Calculated properties

Fe₃Co₄, thin (001)-oriented layer, slab thickness ca. 10 Å, Miller indices {100} in the underlying cubic lattice, Ni substitution at the outermost Co positions by HISS (remark: doubtful: the cells may be in different spin or electronic states, so their differences needn't come from the stated change) -> density of states within about 0.2 eV of the Fermi level 0.195 states/eV per atom, spin polarisation near the Fermi level 18.44 %, largest spin moment on one atom 3.487 μB
VGeSb (100) surface (space group P4/nmm, tetragonal), 9.0 Å slab by PBEsol -> density of states within about 0.2 eV of the Fermi level 0.645 states/eV per atom, spin polarisation near the Fermi level -8.43 %, largest spin moment on one atom 1.270 μB
YCoGa (space group P31m, trigonal), Hg at the Ga position (Hg_Ga), site fraction 1/9 by HSE06 (remark: doubtful: the cells may differ in a second way, such as a distortion that only some of them made, so their differences needn't come from the stated change) -> substitution energy 0.7 eV
LaPt2Zn4 (space group P42/mnm) by PBEsol -> density of states within about 0.4 eV of the Fermi level 0.389 states/eV per atom
AgCuAl₄ (11-20) surface (space group P3m1, trigonal), 4.2 Å slab by HISS -> computed band gap 0.0 eV
CuInSiSe₄ (space group C2, monoclinic) by GW (G0W0 from HSE06) -> computed band gap 2.4 eV
ScPdAg (space group Cmcm, orthorhombic) by SevenNet-0 (machine-learned potential) -> shear modulus (Hill average) 23.99 GPa, Young's modulus (Hill average) 67.04 GPa, Poisson's ratio (Hill average) 0.397, longitudinal speed of sound in a polycrystal 4.194 km/s, transverse speed of sound in a polycrystal 1.732 km/s, elastic Debye temperature 222.9 K
InAl5P6 (space group C222), neutral P vacancy (next to 3 Al and 1 In), 24-atom cell by r2SCAN -> net spin moment of the cell 0.997 μB, largest spin moment on one atom 0.079 μB
MgCu₂SiSe₃Te (space group Cm, monoclinic) by r2SCAN -> lattice constant a 8.221 Å, lattice constant b 8.181 Å, lattice constant c 6.846 Å
A15 trichromium silicide, Sb at the Si position (Sb_Si), site fraction 1/8 by HLE17 -> density of states within about 0.4 eV of the Fermi level 0.823 states/eV per atom
MoFeNi₁₄ (space group P4/mmm, tetragonal), neutral Ni vacancy (V_Ni) (site 1 of 5), 32-atom host supercell by PBEsol -> mean outward shift of the defect site's first shell of neighbours -0.022 Å, largest shift of a host atom 0.038 Å
CaIrInGa2Al (space group Pmma), (001) surface, 7.1 Å film by r2SCAN -> density of states within about 0.2 eV of the Fermi level 0.758 states/eV per atom